Calculated properties

HSE06 gives BeIrSbTe2 (Pca21) a calculated bandgap energy of 1.62 eV.

r²SCAN predicts that PtIr₂ (P3̄m1) has a calculated bandgap energy of 0.00 eV.

r²SCAN gives diantimony tetroxide (SbO₂) (P4₂/mnm) a calculated bandgap energy of 0.00 eV. As measured, SbO2 (phase not stated) has an optical gap of 2.95 eV (UV spectroscopy).

HSE06 gives AuCu₂AgDy₄Sr₄Te₆Se₆ (Pm) (remark: 4f levels left out) a calculated bandgap energy of 1.27 eV.

r²SCAN predicts that Be₂B₂O₅ (Cmc2₁) has a calculated bandgap energy of 8.34 eV.

HSE06 predicts that (ClF4)(BF4) (Amm2) has a calculated bandgap energy of 4.35 eV.

HSE06+D3 predicts that GeSbSe₃ (R3̄) has a calculated bandgap energy of 0.39 eV.

HSE06+D3 predicts that TiZnCu₂Te₄ (P4̄2m) has a calculated bandgap energy of 1.20 eV.